Calculated properties

compound & symmetry & case & method & result \\
\hline
rhombohedral Ga₇P₃As₄ & R3 & Bi_As (site 2 of 2), 1 in 8 & DFT (r2SCAN) & substitution energy 1.4 eV \\
monoclinic BaTeO₄ & P2₁/c & - & hybrid DFT (HSE06) & computed widest gap near the Fermi level 4.330 eV; computed gap between filled and empty levels 4.330 eV \\